Simulation summary

* pyrite-type copper disulfide, (001) slab, film thickness 8.7 Å: PBE work function Φ 5.18 eV